DFT results

BaPt₂S₃ (P4₁2₁2), positive charge carriers (holes)
functional: r2SCAN + SOC
remark: The undoped crystal's own electrons and holes change the coefficient by 10 μV/K or more up to 10¹⁸ per cm³ at 900 K, and the second set's often at heavier doping and lower temperature too. Those values hang on the gap, and on giving electrons and holes the same relaxation time. r2SCAN usually makes a gap too narrow. HSE06 gives these bands a gap of 2.06 eV
thermopower S with 1e+18 carriers/cm³ at 600 K: 657 μV/K
thermopower S with 1e+19 carriers/cm³ at 600 K: 460 μV/K
thermopower S with 1e+20 carriers/cm³ at 600 K: 273 μV/K
thermopower S with 1e+21 carriers/cm³ at 600 K: 139 μV/K